First-principles data

Calculations on the (0001) facet of KNbO2 (space group P6_3/mmc) with r²SCAN yield a surface energy σ of 0.5 J/m^2.